{"formula": "aqueous conversion of [WO3(C6H5O3)(OH)]²⁻ (distorted octahedral, singlet, ligand bound by 1 carbonyl O and 1 phenolic O) to [WO2(C6H5O3)(OH)3]²⁻ (octahedral, singlet, ligand bound by 1 phenolic O)", "case": "balanced by liquid water; ligand, in any protonation state: maltolate", "xc": "PBE0-D3(BJ)/SMD//B3LYP-D4 with no outer waters", "remark": "not checked against measurements", "ΔG° at 25 °C [kJ mol⁻¹]": 25.8}